With DFT-PBEsol, we obtain for Ti₂HgN₂ (space group P4mm, tetragonal) (15 GPa) a volumetric strain of -11.46 %.
With DFT-PBEsol, we obtain for ScInN2 (space group I41/amd) (at 5 GPa) a volumetric strain of -2.416 %.